Calculated properties

EAM (force field) predicts that Ti₂MoCo₆Ni₃ (space group R3m) has a compression modulus of 145 GPa. DFT-PBEsol predicts that Ru₂CoPt₄Ag (space group P4/mmm) has a compression modulus of 256 GPa. PET-OMat-S (machine-learned potential) predicts that Ga2SnTe (space group I-42d) has a compression modulus of 35 GPa. DFT-r2SCAN predicts that SrMgAg₂Au₃ (space group C2) has a compression modulus of 82 GPa. DFT-HSE06 predicts that TiNi₄Zn₂Ge (space group P4/mmm) has a compression modulus of 168 GPa. r²SCAN+D3(BJ) gives Hf₂SnTe₆ (space group C2/m) (at the lattice parameters of Hf₂VTe₆) a compression modulus of 36 GPa. PET-OMat-S (machine-learned potential) gives Pd₆CuAu (space group P2/m) a compression modulus of 154 GPa. PET-OMat-S+D3(BJ) (machine-learned potential) gives Al2Ga2S5Se (space group C2) a compression modulus of 91 GPa. DFT-r2SCAN gives Be₂Cd₃SSe₄ (space group Imm2) a compression modulus of 60 GPa. PET-OMat-S (machine-learned potential) predicts that Mo₃Cr₂ (space group P4/mmm) has a compression modulus of 235 GPa. DFT-PBEsol predicts that Pt2Zn (space group P63/mmc) has a compression modulus of 221 GPa. DFT-PBEsol gives IrNi (space group I4₁/amd) a compression modulus of 315 GPa.